MgAl₂ in No. 65; PBEsol; DOS within ~0.4 eV of EF 0.384 states/eV per atom
Sn₄S₄Se₃Te in No. 6, on the lattice of W4S4Se3Te; LDA; DOS within ~0.4 eV of EF 0.456 states/eV per atom
ZrTa₂Mo₃C₆ in No. 10, +2.4% biaxial strain in the (001) plane; PBEsol; DOS within ~0.4 eV of EF 0.445 states/eV per atom; E_strain 21.57 meV/atom; average in-plane stress (σxx + σyy)/2 (tensile > 0) 12.76 GPa
CuGaSTe in No. 39; PBE; DOS within ~0.4 eV of EF 0.110 states/eV per atom
CdZn₁₁ in No. 25, +0.5% biaxial strain in the (100) plane; PBE (remark: doubtful); DOS within ~0.4 eV of EF 0.258 states/eV per atom
Pd₂TeSe₃ in No. 4, +1% uniaxial strain along [001]; PBE; DOS within ~0.4 eV of EF 0.563 states/eV per atom
Nb₆CN₂ in No. 162, P-31m order with 67% unlike pairs; PBEsol; DOS within ~0.4 eV of EF 0.373 states/eV per atom; total energy with respect to the P312-ordered phase 15.04 meV/atom
Ta₄NbCr₃C₄ in No. 6, +3.6% shear strain between [001] and [010]; PBEsol; DOS within ~0.4 eV of EF 0.549 states/eV per atom; E_strain 8.369 meV/atom; shear stress τ 6.120 GPa
Ta₃AlC₂ in No. 194; SCAN; DOS within ~0.4 eV of EF 0.177 states/eV per atom
InAs in Immm; r2SCAN; DOS within ~0.4 eV of EF 0.481 states/eV per atom; G_VRH 32.46 GPa; Hill Young's modulus EH 84.51 GPa; ν_VRH 0.302; longitudinal sound velocity vl (polycrystalline) 4.083 km/s; aggregate shear-wave velocity VS 2.175 km/s [measured: InAs (F-43m): shear modulus = 30.5 GPa (isotropic average), Young's modulus = 74 GPa, Poisson's ratio = 0.28 (polycrystal), longitudinal speed of sound = 4.2 km/s, transverse speed of sound = 2.35 km/s]
Pt2Se3Te in P-3m1; LDA; DOS within ~0.4 eV of EF 0.334 states/eV per atom
Ge₂S₂TeSe in No. 156; PBE+D3(BJ); DOS within ~0.4 eV of EF 0.397 states/eV per atom